First-principles data

Calculations on the (11-20) AlTi$_{4}$C$_{2}$S surface (No. 187) (t$_{film}$ = 7.8 Å) with GGA-PBEsol yield a specific surface energy of 2.57 J m⁻².
Calculations on the (110) surface of NaAlF4 (Cmcm) (3.5 Å film) with vdW-DF-cx (remark: doubtful: it includes the strain energy of another functional's geometry) yield a specific surface energy of 0.73 J m⁻².
Calculations on the (001) AlMo$_{3}$V$_{3}$ surface (No. 2) (t$_{film}$ = 11.4 Å) with HSE (remark: doubtful: it includes the strain energy of another functional's geometry) yield a specific surface energy of 2.71 J m⁻².
With PET-MAD-S 1.6+D3(BJ) (machine-learned potential), we obtain for the (010) NbAgCs$_{2}$S$_{4}$ surface (No. 70) (t$_{film}$ = 7.0 Å) a specific surface energy of 0.30 J m⁻².
Calculations on the (110) Ru$_{5}$NbTi$_{4}$ surface (No. 123) (t$_{film}$ = 4.3 Å) with MACE-MPA-0 (machine-learned potential) yield a specific surface energy of 2.18 J m⁻².
Calculations on the (001) Ag$_{3}$Au surface (No. 63) (t$_{film}$ = 9.4 Å) with TM (remark: doubtful: it includes the strain energy of another functional's geometry) yield a specific surface energy of 1.17 J m⁻².
With PET-OMat-S (machine-learned potential), we obtain for the (010) surface of CsPdBr3 (C2/m) (21.4 Å film) a specific surface energy of 0.03 J m⁻².
Calculations on the (110) surface of Nb4Ru5Zn (P4/mmm) (4.4 Å film) with vdW-DF2 (remark: doubtful: it includes the strain energy of another functional's geometry) yield a specific surface energy of 1.51 J m⁻².
Calculations on the (001) Ta$_{2}$Y$_{2}$C$_{3}$ surface (No. 12) (t$_{film}$ = 16.3 Å) with GGA-PBEsol yield a specific surface energy of 1.98 J m⁻².
Calculations on the (010) GaIn$_{2}$P$_{2}$As surface (No. 8) (t$_{film}$ = 6.1 Å) with r²SCAN yield a specific surface energy of 0.73 J m⁻².
With GGA-PBEsol, we obtain for the (100) Ag$_{5}$Pd surface (No. 65) (t$_{film}$ = 8.1 Å) a specific surface energy of 1.23 J m⁻².
Calculations on the (010) Al$_{3}$Mn$_{2}$Si$_{2}$ surface (No. 8) (t$_{film}$ = 7.5 Å) with GGA-PBEsol yield a specific surface energy of 2.02 J m⁻².
With GGA-PBEsol, we obtain for the (010) Ta$_{5}$ZrC$_{6}$ surface (No. 65) (t$_{film}$ = 20.1 Å) a specific surface energy of 1.84 J m⁻².
Calculations on BaP₂RhTi(1 0 0) surface (I4̄m2) (7.9 Å film) with BEEF-vdW (remark: doubtful: it includes the strain energy of another functional's geometry) yield a specific surface energy of 1.34 J m⁻².
Calculations on the (110) InIrY$_{2}$ surface (No. 123) (t$_{film}$ = 4.9 Å) with r²SCAN yield a specific surface energy of 1.00 J m⁻².
Calculations on the (001) surface of MgY4Te5 (I4/m) (9.1 Å film) with PET-OMat-S (machine-learned potential) yield a specific surface energy of 0.29 J m⁻².
Calculations on the (010) AgAu$_{3}$Sr$_{2}$ surface (No. 8) (t$_{film}$ = 4.7 Å) with HSE (remark: doubtful: it includes the strain energy of another functional's geometry) yield a specific surface energy of 0.76 J m⁻².
Calculations on the (110) ZrHf$_{4}$C$_{2}$N$_{3}$ surface (No. 107) (t$_{film}$ = 6.8 Å) with PET-OMat-S (machine-learned potential) yield a specific surface energy of 1.35 J m⁻².
With r²SCAN+SOC, we obtain for the (101) surface of Ba5CaMg4 (P4/mmm) (4.2 Å film) (remark: doubtful: it includes the strain energy of another functional's geometry) a specific surface energy of 0.52 J m⁻².
Calculations on the (100) surface of ScTiN (Pnma) (5.3 Å film) with HSE03 (remark: doubtful: it includes the strain energy of another functional's geometry) yield a specific surface energy of 1.66 J m⁻².
With HISS, we obtain for the (11-20) InSc$_{2}$S surface (No. 166) (t$_{film}$ = 5.3 Å) (remark: doubtful: it includes the strain energy of another functional's geometry) a specific surface energy of 1.22 J m⁻².
Calculations on the (100) surface of BaMg2Ge2 (I4/mmm) (9.2 Å film) with r²SCAN yield a specific surface energy of 0.89 J m⁻².
With GGA-PBEsol, we obtain for the (010) CuCo$_{2}$Ru$_{3}$ surface (No. 38) (t$_{film}$ = 7.9 Å) a specific surface energy of 3.00 J m⁻².
Calculations on the (010) ZnAgAu$_{6}$Ba$_{2}$ surface (No. 12) (t$_{film}$ = 10.3 Å) with DFT-LDA yield a specific surface energy of 0.98 J m⁻².
With HSE, we obtain for the (100) surface of NbW4Mo (Cmm2) (9.5 Å film) (remark: doubtful: it includes the strain energy of another functional's geometry) a specific surface energy of 4.07 J m⁻².
Calculations on the (110) surface of CaLaCuGa (F-43m) (10.2 Å film) with HSE12s (remark: doubtful: it includes the strain energy of another functional's geometry) yield a specific surface energy of 0.79 J m⁻².
Calculations on the (11-20) surface of CaYSeS (R3m) (5.9 Å film) with DFT-LDA (remark: doubtful: it includes the strain energy of another functional's geometry) yield a specific surface energy of 1.19 J m⁻².
With PET-OMat-S (machine-learned potential), we obtain for the (100) surface of Rb2GeClBr3 (Immm) (12.9 Å film) a specific surface energy of 0.11 J m⁻².
Calculations on the (100) Fe$_{4}$HfGe$_{2}$ surface (No. 136) (t$_{film}$ = 3.5 Å) with SevenNet-l3i5 (machine-learned potential) yield a specific surface energy of 1.57 J m⁻².
Calculations on the (110) In$_{4}$Sr$_{3}$Ge$_{2}$ surface (No. 12) (t$_{film}$ = 17.2 Å) with HSE (remark: doubtful: it includes the strain energy of another functional's geometry) yield a specific surface energy of 0.65 J m⁻².
Calculations on the (001) Bi$_{4}$Ti surface (No. 15) (t$_{film}$ = 6.8 Å) with PET-MAD-S 1.6 (machine-learned potential) (remark: doubtful: the cells may differ in a second way, such as a distortion that only some of them made, so their differences needn't come from the stated change) yield a specific surface energy of 0.21 J m⁻².
Calculations on the (100) SnTa$_{2}$Se$_{4}$ surface (No. 44) (t$_{film}$ = 3.4 Å) with r²SCAN yield a specific surface energy of 0.79 J m⁻².